Computed values

Zn4S3Se (P3m1), +3.6% shear strain between [0001] and [1-100]; HSE06@PBE; theoretical minimum direct energy gap 2.460 eV
ScB3O6 (C2); GGA-PBE; calculated density 2.417 g/cc; average nearest-neighbor distance 1.445 Å; lattice parameter a 6.101 Å; lattice parameter b 5.985 Å; c 6.533 Å; lattice angle β of the conventional cell 92.80 °